r2SCAN on HSE06 geometries predicts that a Zn vacancy defect adjacent to Cu substituting for Zn (VZn–CuZn) in ZnO (charge -1, spin 1, about Cs symmetry, nucleus: Zn with 4 O at 1.95 to 2.03 Å, 3.22 Å from the atom with the most spin, mean of 2 alike) (remark: the isotropic part lacks core polarization) has a ⁶⁷Zn Fermi contact parameter a of -3.51 MHz and an axial hyperfine parameter b(⁶⁷Zn) (where A∥ = a + 2b) of -0.59 MHz.